| Formula | Space group | Theory | Result | experiment |
|---|---|---|---|---|
| Cu2O3 | Ia-3 | r2SCAN meta-GGA | density 5.96 g/cm³ | - |
| Na₈PbO₆ | R3̄, rhombohedral | HSE06 hybrid DFT | computed band gap 2.72 eV | - |
| Y₄CuSe₃ | Cmmm, orthorhombic | r2SCAN meta-GGA | nearest neighbours (Y–Cu) 2.80 Å; nearest neighbours (Y–Se) 2.88 Å | - |
| AgAsOSe | P2₁, monoclinic | r2SCAN meta-GGA | elastic constant (C11) 48.5 GPa; elastic constant (C12) 25.7 GPa; elastic constant (C13) 22.0 GPa; elastic constant (C22) 45.0 GPa; elastic constant (C23) 12.4 GPa; elastic constant (C33) 27.1 GPa | - |
| MgZr2Rh5B2 | P4/mbm | r2SCAN meta-GGA | energy of formation -0.83 eV per atom | - |
| YSc₅Al₃ | P6₃/mcm, hexagonal | r2SCAN meta-GGA | magnetisation 0.12 T; spin polarisation at Fermi level 44 % | - |
| GaAl₂ | Pnma, orthorhombic | r2SCAN meta-GGA | electrons per atom (filled shells, Ga 4s) 1.2; band centre from the Fermi level (filled shells, Ga 4s) -5.75 eV; electrons per atom (filled shells, Ga 4p) 2.1; band centre from the Fermi level (filled shells, Ga 4p) -4.45 eV; electrons per atom (filled shells, Al 3p) 1.9; band centre from the Fermi level (filled shells, Al 3p) -4.73 eV | - |
| Ta₆Cr₅Ru | Immm, orthorhombic | r2SCAN meta-GGA | field gradient Vzz (Ru) -0.41 ×10²¹ V/m²; field gradient's asymmetry (Ru) 0.58; quadrupole coupling size (Ru) 4.61 MHz; highest NQR line (Ru) 1.31 MHz | - |
| NbMnGe | P6̄2m, hexagonal | r2SCAN meta-GGA | log moment slope with log volume 1.04; hydrostatic bulk modulus 152 GPa | - |
| CaYPt₂Ga₄ | Amm2, orthorhombic | r2SCAN meta-GGA | colour CIELAB (L*) 78; colour CIELAB (a*) -2; colour CIELAB (b*) 4; colour CIELAB (C*) 4 | - |
| C5H10N2O2 | P21/c | r²SCAN+rVV10 | electron mass (at 9° from the normal to the ab plane) 2.2 m_e; electron mass (along b) 2.2 m_e; electron mass (at 9° from a) 4.7 m_e | - |
| niobium dioxide | P1̄, triclinic | r2SCAN meta-GGA | wavelength (dip in reflectance) 400 nm; reflectance (dip in reflectance) 13 % | - |
| RbLi₂Mg₂F₇ | I4/mmm, tetragonal | r2SCAN meta-GGA | hole mass (in the ab plane) 2.3 m_e | - |
| Ti₄Co₂Al₅ | P2/m, monoclinic | r2SCAN meta-GGA | plasma frequency 2.59 eV; rms Fermi velocity 3.31 ×10⁵ m/s; resistivity times mean free path 25.4 ×10⁻¹⁶ Ω m²; lowest plasma frequency 1.70 eV; highest plasma frequency 3.49 eV; resistivity times mean free path along best axis 15.0 ×10⁻¹⁶ Ω m² | - |
| Pd₇S₄ | P2₁2₁2, orthorhombic | r2SCAN meta-GGA | energy of formation -0.34 eV per atom | - |
| Cs₂HgCl | Cmcm, orthorhombic | r²SCAN+rVV10 | energy of formation -1.24 eV per atom | - |
| KPI₄ | C2, monoclinic | r²SCAN+rVV10 | electron mass within layers 2.2 m_e; electron density of states mass 2.2 m_e; effective density of conduction states at 300 K 8.2e+19 per cm³; distance to the next conduction band 0.07 eV; hole mass 1.0 m_e; hole mass within layers 1.2 m_e | - |
| C16H14N2O4Pb | C2/c | r²SCAN+rVV10 | volume 10.0 Å³ per atom | - |
| Ag3TaS4 | Pmn21 | r2SCAN meta-GGA | energy above hull 5 meV/atom; cohesive energy 4.12 eV/atom; density 5.60 g/cm³; formation energy with spin-orbit coupling -0.567 eV/atom | - |
| CaNi | Cmcm, orthorhombic | r2SCAN meta-GGA | energy of formation -0.07 eV per atom | - |
| Hf2FeP | P21/m | r2SCAN meta-GGA | volume 16.5 Å³ per atom | - |
| Sr₈PdGe₂ | C2/m, monoclinic | r2SCAN meta-GGA | interband ε2 (0.5 eV) 33; interband ε2 (0.75 eV) 23; interband ε2 (1 eV) 21; interband ε2 (1.25 eV) 16; interband ε2 (1.5 eV) 16; interband ε2 (2 eV) 11 | - |
| BiNi₂SnO₆ | R3, rhombohedral | r²SCAN+U | electrons per atom (filled shells, Sn 5s) 0.7; band centre from the valence band top (filled shells, Sn 5s) -7.13 eV; electrons per atom (filled shells, Sn 5p) 0.9; band centre from the valence band top (filled shells, Sn 5p) -4.86 eV; electrons per atom (filled shells, O 2p) 5.1; band centre from the valence band top (filled shells, O 2p) -3.53 eV | - |
| MgIr₄B₄ | P4₂/nmc, tetragonal | r2SCAN meta-GGA | colour CIELAB (L*) 76; colour CIELAB (a*) 0.00; colour CIELAB (b*) 0.00; colour CIELAB (C*) 0.00 | - |
| La4YTe5 | I4/m | r²SCAN+rVV10 | states at the Fermi level per eV per atom of its element (La 5d) 1.01; states at the Fermi level per eV per atom of its element (La 4f) 0.24; states at the Fermi level per eV per atom of its element (Y 4d) 0.93; states at the Fermi level per eV per atom of its element (Te 5s) 0.006; states at the Fermi level per eV per atom of its element (Te 5p) 0.077 | - |
| Nd₂Sb | I4/mmm, tetragonal | r²SCAN+rVV10 | sizes of spin moments without 4f moments (with spin-orbit coupling, Nd) 0.21 μB; net spin moment without 4f moments (with spin-orbit coupling) 0.86 μB per formula unit | - |
| Nb₆NiAl₂ | P6̄2m, hexagonal | r2SCAN meta-GGA | interband ε2 (0.5 eV) 52; interband ε2 (0.75 eV) 49; interband ε2 (1 eV) 49; interband ε2 (1.25 eV) 40; interband ε2 (1.5 eV) 36; interband ε2 (2 eV) 29 | - |
| Co₂AuSn₄ | R3̄m, rhombohedral | r2SCAN meta-GGA | interband ε2 (3 eV) 19; interband ε2 (5 eV) 8.6 | - |
| Ag₂MnGeS₄ | Pna2₁, orthorhombic | r2SCAN meta-GGA | mean Bader charge (Ag) 0.45 e; mean Bader charge (Mn) 1.24 e; mean Bader charge (Ge) 1.43 e; mean Bader charge (S) -0.89 e | - |
| La₂NiRh₃Ge₄ | P4̄m2, tetragonal | r2SCAN meta-GGA | mean Bader charge (La) 1.59 e; mean Bader charge (Ni) -0.21 e; mean Bader charge (Rh) -0.88 e; mean Bader charge (Ge) -0.08 e | - |
| Hg₃Se₂Br₂ | C2/m, monoclinic | HSE06 hybrid DFT | computed band gap 2.32 eV | band gap 2.22 eV (direct) |
| C10H8CdCl2N2 | C2/c | r²SCAN+rVV10 | distance to the next valence band 0.00 eV | - |